Relaxed structures from a DFT study of Al on Si's site next to Sc on Si's site in SiC (P63mc)

They can include metastable forms and reference structures, such as a clean host or a free molecule. Learned potentials proposed many of the starting structures, and made any amorphous part.

A periodic cell (AlC200ScSi198), relaxed in r2SCAN:
400
Lattice="15.3893 0 0 -7.6947 13.3275 0 0 0 20.1545" pbc="T T T"
Si -0.001 0.002 0
Si -1.539 2.666 0.001
Si 1.538 2.666 0.001
Si -3.077 5.331 0
Si -0.001 5.331 0.001
Si 3.078 5.332 0
Si 6.156 5.332 -0.001
Si 9.233 5.332 -0.001
Si -4.618 7.997 -0.001
Si 4.617 7.997 -0.001
Si 7.694 7.997 -0.001
Si -6.157 10.662 -0.002
Si 6.155 10.662 -0.001
C -0.001 0.001 1.89
C 6.154 0 1.884
C 9.231 -0.001 1.882
C 12.309 -0.001 1.886
C 1.538 2.665 1.89
C 4.618 2.667 1.883
C 7.693 2.666 1.884
C 10.77 2.665 1.886
C 13.848 2.665 1.889
C -3.078 5.33 1.89
C -0.002 5.332 1.89
C 3.077 5.332 1.888
C 6.155 5.332 1.888
C 9.232 5.331 1.887
C -1.542 7.999 1.881
C 1.54 7.998 1.883
C 4.616 7.997 1.888
C 7.693 7.997 1.888
C 10.77 7.997 1.887
C -3.079 10.662 1.885
C -0.002 10.662 1.884
C 3.077 10.661 1.884
C 6.154 10.661 1.887
C 9.232 10.661 1.887
C -4.617 13.325 1.881
Si -0.003 1.78 2.526
Si 3.082 1.774 2.51
Si 6.155 1.777 2.514
Si 9.23 1.775 2.512
Si 12.31 1.777 2.518
Si -1.539 4.44 2.526
Si 1.539 4.443 2.521
Si 4.616 4.443 2.518
Si 7.693 4.442 2.518
Si 10.771 4.443 2.517
Si -3.078 7.11 2.515
Si -0.001 7.114 2.51
Si 3.077 7.109 2.518
Si 6.155 7.108 2.519
Si 9.232 7.108 2.518
Si -4.617 9.774 2.516
Si -1.54 9.775 2.515
Si 1.538 9.775 2.514
Si 4.615 9.774 2.518
Si 7.693 9.774 2.518
Si -6.155 12.439 2.515
Si -3.078 12.439 2.515
Si -0.002 12.439 2.514
Si 3.074 12.438 2.512
Si 6.154 12.439 2.517
C -0.004 1.779 4.424
C 3.089 1.768 4.394
C 6.156 1.774 4.408
C 9.225 1.772 4.403
C 12.303 1.773 4.409
C -1.54 4.439 4.424
C 1.538 4.443 4.413
C 4.615 4.441 4.413
C 7.692 4.442 4.413
C 10.769 4.442 4.411
C -3.08 7.113 4.407
C -0.003 7.123 4.394
C 3.075 7.109 4.413
C 6.154 7.108 4.414
C 9.231 7.108 4.414
C -4.618 9.773 4.411
C -1.542 9.776 4.409
C 1.536 9.776 4.408
C 4.614 9.773 4.413
C 7.692 9.773 4.414
C -6.153 12.436 4.407
C -3.078 12.436 4.409
C -0.005 12.437 4.409
C 3.069 12.435 4.403
C 6.153 12.438 4.411
Si 1.554 2.656 5.035
Si 4.618 2.662 5.033
Si 7.691 2.663 5.033
Si 10.76 2.66 5.026
Si -3.08 5.335 5.031
Si 3.074 5.33 5.039
Si 6.153 5.33 5.037
Si 9.232 5.329 5.037
Si -0.002 5.35 5.035
Si -1.541 8 5.034
Si 1.535 8.001 5.033
Si 4.614 7.996 5.037
Si 7.692 7.996 5.037
Si 10.77 7.997 5.035
Si -3.081 10.661 5.036
Si -0.004 10.662 5.034
Si 3.073 10.661 5.033
Si 6.153 10.662 5.037
Si 9.232 10.661 5.035
Si -7.693 13.325 5.031
Si -4.615 13.325 5.034
Si -1.542 13.326 5.034
Si 1.532 13.325 5.032
Si 4.604 13.321 5.026
Si 13.835 2.657 5.07
C 1.632 2.614 6.885
C 4.636 2.662 6.921
C 7.688 2.662 6.921
C 10.735 2.657 6.905
C -3.081 5.348 6.91
C 3.077 5.331 6.928
C 6.155 5.331 6.927
C 9.231 5.331 6.927
C 0.002 5.438 6.885
C -4.62 8.001 6.923
C -1.549 8.014 6.924
C 1.545 8.016 6.921
C 4.616 7.997 6.927
C 7.693 7.997 6.926
C -6.154 10.659 6.923
C -3.079 10.662 6.925
C -0.004 10.664 6.924
C 3.071 10.659 6.921
C 6.154 10.661 6.927
C -7.683 13.317 6.91
C -4.607 13.311 6.924
C -1.54 13.325 6.924
C 1.53 13.323 6.921
C 4.59 13.301 6.905
C 13.772 2.621 6.967
Si 13.829 0.826 7.537
Si 1.551 0.888 7.545
Si 10.762 0.883 7.548
Si 3.09 3.542 7.545
Al 0.037 3.576 7.486
Si 12.246 3.568 7.537
Si -1.534 6.231 7.545
Si 1.533 6.237 7.545
Si 4.618 0.886 7.554
Si 7.689 0.887 7.555
Si 6.158 3.553 7.555
Si 9.216 3.551 7.557
Si 4.614 6.219 7.556
Si 7.691 6.22 7.557
Si 10.768 6.225 7.558
Si -3.083 8.89 7.557
Si -0.002 8.888 7.554
Si 3.077 8.889 7.555
Si 6.154 8.883 7.557
Si 9.231 8.884 7.557
Si -4.616 11.545 7.557
Si -1.542 11.55 7.556
Si 1.534 11.548 7.555
Si 4.605 11.538 7.557
Si 7.696 11.545 7.558
C 13.846 0.647 9.375
C 10.768 0.887 9.446
C 3.123 3.559 9.448
C 0.299 3.727 9.439
C 12.1 3.672 9.375
C 1.565 6.258 9.448
C 1.54 0.886 9.453
C 4.619 0.885 9.453
C 7.69 0.886 9.452
C 6.155 3.556 9.451
C 9.189 3.555 9.452
C -1.541 6.223 9.453
C 4.622 6.223 9.452
C 7.69 6.222 9.452
C 10.751 6.254 9.452
C -3.08 8.89 9.454
C -0.002 8.89 9.453
C 3.079 8.884 9.451
C 6.155 8.881 9.452
C 9.231 8.884 9.452
C -4.614 11.547 9.454
C 1.534 11.549 9.452
C 4.595 11.513 9.452
C 7.713 11.516 9.452
C -1.541 11.55 9.453
Sc -1.493 2.693 9.9
Si 9.23 -0.001 10.076
Si 1.613 2.654 10.113
Si 4.636 2.659 10.083
Si 7.68 2.661 10.081
Si 10.736 2.673 10.075
Si 3.087 5.337 10.075
Si 6.156 5.332 10.078
Si 9.228 5.334 10.076
Si 0.026 5.402 10.113
Si 12.286 5.358 10.077
Si -4.62 8.012 10.082
Si -1.541 8.003 10.079
Si 1.542 8.018 10.083
Si 4.617 7.998 10.078
Si 7.695 7.997 10.078
Si -6.145 10.653 10.082
Si -3.076 10.664 10.079
Si -0.003 10.665 10.078
Si 3.066 10.653 10.081
Si 6.155 10.657 10.076
Si -4.613 13.324 10.079
Si -1.539 13.325 10.078
Si 4.605 13.293 10.075
Si 7.704 13.293 10.077
C 6.156 -0.001 11.968
C 9.233 0 11.966
C 1.556 2.659 11.991
C 4.622 2.663 11.972
C 7.692 2.664 11.97
C 10.769 2.666 11.966
C -3.08 5.336 11.968
C 3.079 5.332 11.965
C 6.156 5.331 11.966
C 9.233 5.332 11.966
C 0.002 5.35 11.991
C -4.617 8.001 11.97
C -1.54 8.001 11.97
C 1.538 8.004 11.972
C 4.616 7.998 11.966
C 7.694 7.997 11.966
C -6.153 10.661 11.97
C -3.078 10.663 11.968
C -0.001 10.664 11.968
C 3.074 10.662 11.969
C 6.155 10.662 11.966
C -7.692 13.325 11.968
C -4.614 13.326 11.97
C 4.615 13.326 11.965
C -1.531 2.671 12.071
Si -0.006 1.782 12.61
Si 3.087 1.772 12.613
Si 6.158 1.775 12.603
Si 9.236 1.778 12.598
Si 12.325 1.786 12.598
Si -1.539 4.436 12.61
Si 1.541 4.445 12.604
Si 4.618 4.442 12.598
Si 7.695 4.442 12.597
Si 10.774 4.442 12.596
Si -3.078 7.109 12.601
Si 0 7.12 12.613
Si 3.077 7.11 12.598
Si 6.155 7.109 12.597
Si 9.234 7.109 12.597
Si -4.615 9.775 12.603
Si -1.539 9.776 12.6
Si 1.538 9.778 12.603
Si 4.616 9.775 12.597
Si 7.695 9.775 12.597
Si -6.155 12.44 12.601
Si -3.076 12.439 12.6
Si 0.001 12.44 12.598
Si 3.079 12.441 12.598
Si 6.156 12.442 12.596
C 0.013 1.771 14.51
C 3.085 1.775 14.503
C 6.157 1.777 14.496
C 9.232 1.777 14.494
C 12.302 1.772 14.503
C 1.539 4.443 14.499
C 4.617 4.443 14.493
C 7.695 4.443 14.492
C 10.774 4.443 14.494
C -1.539 4.458 14.51
C -3.079 7.112 14.496
C 0.001 7.116 14.503
C 3.077 7.109 14.493
C 6.155 7.109 14.492
C 9.233 7.109 14.493
C -4.617 9.775 14.496
C -1.539 9.776 14.495
C 1.539 9.776 14.496
C 4.617 9.775 14.492
C 7.694 9.774 14.493
C -6.154 12.438 14.496
C -3.077 12.439 14.495
C 0 12.44 14.493
C 3.077 12.439 14.494
C 6.156 12.441 14.494
Si 0.002 0 15.121
Si 6.156 0 15.117
Si 9.234 0.001 15.116
Si 12.309 0.002 15.118
Si -1.539 2.666 15.107
Si 1.541 2.663 15.123
Si 4.619 2.666 15.12
Si 7.696 2.666 15.116
Si 10.772 2.664 15.118
Si -3.078 5.334 15.121
Si -0.001 5.336 15.123
Si 3.077 5.332 15.118
Si 6.156 5.332 15.115
Si 9.235 5.331 15.115
Si -4.618 7.997 15.117
Si -1.541 7.999 15.12
Si 1.54 8 15.12
Si 4.617 7.998 15.115
Si 7.694 7.997 15.115
Si -6.156 10.662 15.117
Si -3.078 10.663 15.118
Si -0.001 10.664 15.117
Si 3.078 10.664 15.116
Si 6.155 10.665 15.115
Si -4.616 13.326 15.12
C 3.078 0 17.008
C 6.156 0 17.005
C 9.234 0.001 17.005
C 12.312 -0.001 17.008
C -1.539 2.666 17.004
C 1.541 2.667 17.011
C 4.618 2.667 17.008
C 7.695 2.667 17.005
C 10.771 2.667 17.008
C -3.08 5.333 17.01
C 0.002 5.333 17.011
C 3.079 5.332 17.007
C 6.156 5.332 17.004
C 9.233 5.332 17.005
C -4.618 7.997 17.006
C -1.54 7.998 17.008
C 1.54 7.998 17.008
C 4.617 7.997 17.004
C 7.694 7.997 17.004
C -6.157 10.662 17.006
C -3.078 10.663 17.006
C 0 10.663 17.005
C 3.078 10.663 17.005
C 6.156 10.662 17.005
C -7.695 13.326 17.01
Si 1.538 0.889 17.637
Si 4.617 0.889 17.635
Si 7.694 0.89 17.634
Si 10.773 0.889 17.635
Si 13.85 0.89 17.635
Si -0.001 3.554 17.636
Si 3.078 3.555 17.638
Si 6.156 3.556 17.635
Si 9.233 3.555 17.636
Si 12.312 3.554 17.635
Si -1.54 6.22 17.637
Si 1.54 6.22 17.638
Si 4.617 6.221 17.635
Si 7.694 6.22 17.635
Si 10.771 6.22 17.638
Si -3.08 8.886 17.636
Si 0 8.886 17.635
Si 3.079 8.886 17.635
Si 6.155 8.886 17.635
Si 9.232 8.885 17.635
Si -4.618 11.55 17.636
Si -1.54 11.551 17.635
Si 1.539 11.551 17.634
Si 4.617 11.551 17.636
Si 7.693 11.551 17.637
C 1.538 0.889 19.532
C 4.617 0.889 19.529
C 7.694 0.889 19.528
C 10.772 0.889 19.53
C 13.85 0.889 19.531
C -0.001 3.554 19.532
C 3.078 3.555 19.532
C 6.156 3.556 19.529
C 9.233 3.555 19.53
C 12.311 3.554 19.531
C -1.54 6.22 19.532
C 1.539 6.22 19.532
C 4.617 6.22 19.531
C 7.694 6.22 19.53
C 10.772 6.22 19.533
C -3.08 8.886 19.529
C 0 8.886 19.529
C 3.079 8.886 19.529
C 6.156 8.885 19.53
C 9.232 8.885 19.53
C -4.618 11.55 19.529
C -1.54 11.551 19.529
C 1.539 11.551 19.528
C 4.617 11.55 19.53
C 7.694 11.551 19.532
Si 9.233 0 20.15
Si 3.078 0 20.15
Si 6.155 0.001 20.151
Si 12.311 0.001 20.152
Si 4.618 2.667 20.151
Si 7.694 2.667 20.151
Si 10.772 2.666 20.152
Si -1.54 7.998 20.15
Si 1.54 7.998 20.151
Si -3.079 10.662 20.152
Si 0 10.662 20.151
Si 3.078 10.662 20.151

A periodic cell (AlC200ScSi198, charge -1, net moment 1 μB), relaxed in r2SCAN:
400
Lattice="15.3893 0 0 -7.6947 13.3275 0 0 0 20.1545" pbc="T T T"
Si -0.001 0.001 0.002
Si 12.312 0 0
Si -1.539 2.666 0.003
Si 1.538 2.666 0.003
Si 4.618 2.667 -0.002
Si 7.694 2.667 -0.002
Si 10.773 2.666 0
Si -3.078 5.33 0.002
Si -0.001 5.33 0.003
Si 3.078 5.331 0.002
Si 6.156 5.332 0
Si 9.233 5.331 0.001
Si -4.618 7.997 0
Si 1.54 7.997 -0.002
Si 4.617 7.997 0
Si 7.694 7.997 0
Si -6.157 10.661 0
Si -3.079 10.662 -0.002
Si 3.078 10.662 -0.002
Si 6.155 10.662 0.001
C 0 0.001 1.89
C 6.155 0 1.885
C 9.232 -0.001 1.883
C 12.31 -0.001 1.887
C -1.54 2.665 1.89
C 1.538 2.665 1.89
C 4.619 2.666 1.883
C 7.693 2.666 1.885
C 10.771 2.665 1.887
C -3.077 5.331 1.89
C -0.002 5.332 1.89
C 3.078 5.331 1.889
C 6.155 5.331 1.888
C 9.232 5.331 1.888
C -4.618 7.997 1.887
C -1.541 7.999 1.882
C 1.54 7.998 1.883
C 4.616 7.996 1.888
C 7.694 7.996 1.889
C -6.156 10.661 1.887
C -3.079 10.662 1.885
C -0.001 10.662 1.885
C 3.077 10.661 1.885
C 6.155 10.661 1.888
C -4.616 13.325 1.882
Si -0.003 1.779 2.529
Si 3.082 1.774 2.512
Si 6.155 1.777 2.516
Si 9.231 1.776 2.515
Si 12.31 1.777 2.521
Si -1.539 4.439 2.529
Si 1.538 4.442 2.524
Si 4.616 4.442 2.52
Si 7.694 4.442 2.52
Si 10.772 4.443 2.52
Si -3.078 7.109 2.517
Si -0.001 7.113 2.512
Si 3.077 7.108 2.52
Si 6.155 7.108 2.52
Si 9.233 7.108 2.52
Si -4.617 9.774 2.518
Si -1.54 9.774 2.517
Si 1.538 9.774 2.516
Si 4.616 9.774 2.52
Si 7.694 9.774 2.52
Si -6.155 12.439 2.517
Si -3.078 12.438 2.517
Si -0.001 12.439 2.516
Si 3.075 12.438 2.515
Si 6.155 12.439 2.52
C -0.004 1.779 4.425
C 3.09 1.769 4.395
C 6.157 1.775 4.409
C 9.226 1.773 4.404
C 12.304 1.773 4.41
C -1.54 4.439 4.425
C 1.538 4.442 4.414
C 4.616 4.441 4.414
C 7.694 4.442 4.414
C 10.77 4.442 4.412
C -3.078 7.113 4.408
C -0.002 7.123 4.395
C 3.076 7.109 4.414
C 6.155 7.108 4.415
C 9.233 7.108 4.415
C -4.617 9.774 4.412
C -1.541 9.777 4.41
C 1.537 9.776 4.409
C 4.615 9.773 4.414
C 7.694 9.773 4.415
C -6.152 12.437 4.408
C -3.076 12.437 4.41
C -0.002 12.438 4.41
C 3.071 12.435 4.404
C 6.154 12.438 4.412
Si 6.155 -0.001 5.035
Si 1.555 2.655 5.037
Si 4.619 2.661 5.035
Si 7.693 2.663 5.035
Si 10.763 2.661 5.031
Si -3.077 5.336 5.035
Si 3.074 5.329 5.041
Si 6.154 5.33 5.039
Si 9.234 5.33 5.04
Si -0.001 5.351 5.037
Si -4.616 7.998 5.037
Si -1.54 8.001 5.036
Si 1.536 8.001 5.035
Si 4.614 7.996 5.039
Si 7.694 7.997 5.039
Si -6.155 10.662 5.037
Si -3.078 10.662 5.037
Si -0.002 10.663 5.035
Si 3.074 10.662 5.035
Si 6.154 10.663 5.04
Si -7.691 13.326 5.035
Si -4.613 13.325 5.036
Si 1.535 13.326 5.034
Si 4.607 13.322 5.031
Si 13.837 2.658 5.075
C 1.63 2.614 6.886
C 4.636 2.662 6.922
C 7.689 2.663 6.922
C 10.737 2.658 6.907
C -3.081 5.346 6.912
C 3.077 5.331 6.929
C 6.155 5.331 6.928
C 9.231 5.331 6.929
C 0.001 5.436 6.886
C -4.619 8.001 6.924
C -1.549 8.014 6.925
C 1.546 8.016 6.922
C 4.616 7.997 6.928
C 7.694 7.996 6.927
C -6.154 10.658 6.924
C -3.079 10.662 6.925
C -0.002 10.664 6.924
C 3.073 10.659 6.922
C 6.154 10.66 6.929
C -7.684 13.318 6.912
C -4.607 13.31 6.925
C -1.539 13.325 6.924
C 1.532 13.324 6.922
C 4.592 13.301 6.907
C 13.771 2.62 6.965
Si 13.833 0.834 7.542
Si 1.552 0.889 7.543
Si 10.767 0.886 7.549
Si 3.089 3.54 7.544
Al 0.036 3.575 7.486
Si 12.255 3.567 7.542
Si -1.533 6.231 7.543
Si 1.531 6.237 7.544
Si 4.618 0.886 7.553
Si 7.692 0.887 7.555
Si 6.159 3.551 7.555
Si 9.22 3.55 7.558
Si 4.614 6.218 7.556
Si 7.694 6.22 7.558
Si 10.772 6.225 7.558
Si -3.081 8.89 7.556
Si -0.002 8.888 7.553
Si 3.077 8.89 7.555
Si 6.155 8.885 7.558
Si 9.233 8.885 7.557
Si -4.614 11.546 7.556
Si -1.541 11.55 7.555
Si 1.536 11.549 7.555
Si 4.607 11.541 7.558
Si 7.699 11.548 7.558
C 13.842 0.665 9.379
C 10.768 0.886 9.448
C 3.124 3.557 9.449
C 0.304 3.73 9.437
C 12.114 3.659 9.379
C 1.565 6.258 9.449
C 1.539 0.886 9.452
C 4.618 0.884 9.453
C 7.69 0.886 9.453
C 6.154 3.555 9.452
C 9.19 3.552 9.454
C -1.542 6.221 9.452
C 4.621 6.223 9.453
C 7.69 6.222 9.453
C 10.752 6.254 9.454
C -3.081 8.889 9.454
C -0.003 8.889 9.453
C 3.078 8.884 9.452
C 6.155 8.881 9.453
C 9.232 8.884 9.453
C -4.615 11.547 9.454
C -1.541 11.55 9.453
C 1.534 11.548 9.453
C 4.593 11.514 9.454
C 7.714 11.516 9.454
Sc -1.483 2.698 9.913
Si 9.233 0 10.073
Si 1.612 2.653 10.11
Si 4.635 2.658 10.081
Si 7.681 2.663 10.078
Si 10.741 2.676 10.068
Si 3.085 5.336 10.073
Si 6.156 5.331 10.075
Si 9.228 5.332 10.072
Si 12.28 5.348 10.069
Si 0.025 5.401 10.11
Si -4.625 8.008 10.078
Si -1.544 7.999 10.076
Si 1.542 8.017 10.081
Si 4.617 7.997 10.075
Si 7.694 7.996 10.075
Si -6.15 10.65 10.078
Si -3.078 10.662 10.077
Si -0.003 10.664 10.076
Si 3.068 10.652 10.078
Si 6.154 10.657 10.072
Si -4.617 13.323 10.076
Si -1.54 13.324 10.076
Si 4.609 13.295 10.068
Si 7.693 13.292 10.069
C 6.156 -0.001 11.968
C 9.233 0 11.966
C 1.556 2.658 11.991
C 4.622 2.662 11.972
C 7.693 2.663 11.969
C 10.77 2.666 11.965
C -3.079 5.335 11.967
C 0.002 5.35 11.991
C 3.079 5.332 11.966
C 6.156 5.331 11.966
C 9.233 5.331 11.965
C -4.617 8 11.969
C -1.54 8 11.969
C 1.538 8.004 11.972
C 4.616 7.997 11.966
C 7.694 7.997 11.966
C -6.153 10.66 11.969
C -3.078 10.662 11.968
C -0.001 10.663 11.968
C 3.074 10.662 11.969
C 6.155 10.662 11.965
C -7.693 13.325 11.967
C -4.614 13.326 11.969
C 4.615 13.326 11.965
C -1.53 2.671 12.085
Si -0.007 1.78 12.611
Si 3.086 1.772 12.611
Si 6.159 1.775 12.601
Si 9.237 1.778 12.595
Si 12.325 1.785 12.597
Si -1.54 4.436 12.611
Si 1.54 4.443 12.602
Si 4.617 4.441 12.596
Si 7.696 4.442 12.595
Si 10.775 4.441 12.593
Si -3.079 7.107 12.597
Si -0.001 7.118 12.611
Si 3.077 7.11 12.596
Si 6.156 7.108 12.595
Si 9.234 7.108 12.595
Si -4.617 9.774 12.6
Si -1.54 9.775 12.597
Si 1.539 9.778 12.601
Si 4.616 9.776 12.595
Si 7.694 9.775 12.595
Si -6.158 12.439 12.597
Si -3.077 12.438 12.597
Si 0.001 12.44 12.596
Si 3.081 12.442 12.595
Si 6.155 12.443 12.593
C 0.014 1.77 14.513
C 3.085 1.774 14.504
C 6.157 1.776 14.496
C 9.232 1.777 14.494
C 12.301 1.771 14.505
C 1.539 4.443 14.5
C 4.617 4.442 14.494
C 7.695 4.443 14.492
C 10.774 4.443 14.494
C -1.539 4.459 14.513
C -3.079 7.111 14.495
C 0.001 7.116 14.504
C 3.077 7.109 14.494
C 6.156 7.108 14.492
C 9.233 7.108 14.492
C -4.616 9.774 14.496
C -1.539 9.775 14.494
C 1.539 9.776 14.496
C 4.617 9.774 14.492
C 7.694 9.774 14.492
C -6.154 12.437 14.495
C -3.077 12.439 14.494
C 0 12.44 14.493
C 3.077 12.438 14.494
C 6.156 12.441 14.494
Si 0.003 -0.001 15.121
Si 6.157 0 15.116
Si 9.235 0.001 15.114
Si 12.31 0.002 15.118
Si -1.539 2.666 15.106
Si 1.542 2.663 15.123
Si 4.62 2.665 15.119
Si 7.696 2.665 15.115
Si 10.773 2.664 15.118
Si -3.077 5.334 15.121
Si -0.001 5.336 15.123
Si 3.077 5.331 15.117
Si 6.156 5.331 15.114
Si 9.236 5.33 15.114
Si -4.617 7.997 15.115
Si -1.54 7.999 15.119
Si 1.54 8 15.119
Si 4.617 7.997 15.114
Si 7.695 7.997 15.114
Si -6.156 10.662 15.115
Si -3.078 10.662 15.116
Si 0 10.663 15.116
Si 3.078 10.664 15.115
Si 6.156 10.665 15.114
Si -4.616 13.326 15.119
C 3.078 -0.001 17.008
C 6.156 0 17.005
C 9.234 0.001 17.005
C -1.539 2.666 17.005
C 1.542 2.667 17.012
C 4.618 2.667 17.008
C 7.695 2.667 17.005
C 10.771 2.667 17.009
C -3.08 5.333 17.011
C 0.002 5.333 17.012
C 3.079 5.332 17.007
C 6.156 5.332 17.004
C 9.233 5.332 17.005
C -4.618 7.997 17.006
C -1.54 7.997 17.008
C 1.541 7.998 17.008
C 4.617 7.997 17.004
C 7.694 7.997 17.004
C -6.157 10.662 17.006
C -3.078 10.662 17.005
C 0 10.663 17.005
C 3.079 10.662 17.005
C 6.156 10.662 17.005
C -7.694 13.325 17.011
C 4.617 13.326 17.009
Si 1.538 0.889 17.638
Si 4.617 0.889 17.635
Si 7.695 0.889 17.634
Si 10.774 0.889 17.635
Si 13.851 0.89 17.636
Si -0.001 3.554 17.637
Si 3.078 3.555 17.639
Si 6.157 3.555 17.635
Si 9.234 3.555 17.636
Si 12.313 3.554 17.636
Si -1.539 6.219 17.638
Si 1.54 6.22 17.639
Si 4.617 6.22 17.636
Si 7.695 6.22 17.635
Si 10.772 6.22 17.638
Si -3.079 8.885 17.635
Si 0 8.886 17.635
Si 3.079 8.886 17.635
Si 6.156 8.886 17.635
Si 9.233 8.885 17.635
Si -4.618 11.55 17.635
Si -1.539 11.551 17.635
Si 1.54 11.551 17.634
Si 4.618 11.551 17.636
Si 7.694 11.55 17.638
C 1.539 0.889 19.532
C 4.617 0.889 19.529
C 7.694 0.889 19.529
C 10.772 0.889 19.53
C 13.85 0.889 19.532
C -0.001 3.554 19.533
C 3.078 3.555 19.533
C 6.156 3.556 19.529
C 9.233 3.555 19.531
C 12.312 3.554 19.532
C -1.539 6.22 19.532
C 1.539 6.22 19.533
C 4.617 6.22 19.531
C 7.694 6.22 19.53
C 10.772 6.22 19.533
C -3.08 8.885 19.529
C 0 8.885 19.529
C 3.079 8.885 19.529
C 6.156 8.885 19.53
C 9.232 8.885 19.53
C -4.618 11.549 19.529
C 4.617 11.55 19.531
C -1.54 11.551 19.529
C 1.539 11.55 19.529
C 7.694 11.55 19.533
Si 3.078 -0.001 20.152
Si 6.155 0 20.152
Si 9.233 0 20.151
Si -1.54 7.997 20.152
Si 0 10.662 20.152
